PET-MAD-S 1.6 (machine-learned potential) predicts that Sc2InS (R-3m) has a volume of 20.9 Å³/atom. GGA-PBEsol gives Ag5BiO5 (C2/m) a volume of 14.2 Å³/atom. PET-OMat-S (machine-learned potential) gives ZrPtNi3Pd (R3m) a volume of 13.9 Å³/atom. r²SCAN predicts that Mg2CdCo4O7 (R3m) has a volume of 12.3 Å³/atom. r²SCAN gives Ag2CuSn2 (C2/m) a volume of 20.0 Å³/atom. GGA-PBEsol predicts that Ti4CoCu (P4/mmm) ((110) biaxial strain, ε = -1%) has a volume of 14.2 Å³/atom. GGA-PBEsol gives Al3GaN3P (Pm) a volume of 12.7 Å³/atom. r²SCAN predicts that FeGaO4 (I4_1md) ((001) biaxial strain, ε = -1.6%) has a volume of 9.3 Å³/atom.